Simulation summary

optB88-vdW//rev-vdW-DF2 gives the reaction Ru(dmpd)2* + H* → Ru(dmpd)* + Hdmpd* on Ru(0001) (Hdmpd: 2,4-dimethyl-1,3-pentadiene, dmpd: 2,4-dimethylpentadienyl) (remark: the same calculation in rev-vdW-DF2 missed its lab check; the saddle is only one stage's, and another may be higher; DFT didn't follow the whole path) an activation barrier with respect to the separately adsorbed reactants of 0.99 eV. r2SCAN+rVV10//rev-vdW-DF2 predicts that the reaction Mo(C6H6)2* + O* → Mo(C6H6)* + cyclo[CH(O)CHCHCHCHCH]* on Mo(110) (remark: the same calculation in rev-vdW-DF2 missed its lab check; the path may rise further; only an estimate, as no saddle converged) has an activation barrier with respect to the separately adsorbed reactants of 1.23 eV. r2SCAN+rVV10//rev-vdW-DF2 gives the surface reaction ZnF(ads) + H(ads) → Zn(ads) + HF(ads) on Ir(111) (remark: the same calculation in rev-vdW-DF2 missed its lab check; the saddle is only one stage's, and another may be higher; DFT didn't follow the whole path; the top lies below the separated reactants or products) an activation barrier with respect to the separately adsorbed reactants of 0.86 eV. r2SCAN+rVV10//rev-vdW-DF2 gives the reaction hfac* + NH3* → Hhfac* + NH2* on Rh(211) (Hhfac: hexafluoroacetylacetone (enol), hfac: hexafluoroacetylacetonate) (remark: the same calculation in rev-vdW-DF2 missed its lab check; a lower minimum lies just before the saddle; the slab's lower magnetic state isn't used) an activation barrier with respect to the separately adsorbed reactants of 0.96 eV.